| Compound | Space group | Method | Computed energy band gap [eV] |
|---|---|---|---|
| Na2Ba6Ru2V2O17 | P63/mmc | hybrid DFT (HSE06) | 2.90 |
| tetragonal HfIrPdZn | I-4m2 | DFT (r2SCAN) | 0.00 |
| monoclinic K2ReBr4Cl2 | C2/m | hybrid DFT (HSE06) | 2.68 |
| CaAuBi | P63mc | hybrid DFT (HSE06) | 0.00 |